compound & system & method & remark & ΔE_ads for the molecularly adsorbed state (negative = stable) [eV] \\
\hline
hydroxylated monoclinic ZrO₂(-111) facet bearing 4.5 bridging OH groups per square nanometer & bis(ethylcyclopentadienyl)ruthenium adsorbed on a full inhibitor layer of acetic acid (bound by AcOH + OH* → C2H3O2* + H2O; 4.5 per nm²), 1.33 nm² of surface per supercell & HSE06-D3(BJ)//r²SCAN+rVV10 & not checked against measurements & -1.03 \\